DFT results

Formula & Symmetry & Method & RPA formation energy of the compound per In atom [eV] \\
\hline
InSb-IV & Cmcm & derived from the RPA on formation and cohesion (on r2SCAN's orbitals) & -0.07 \\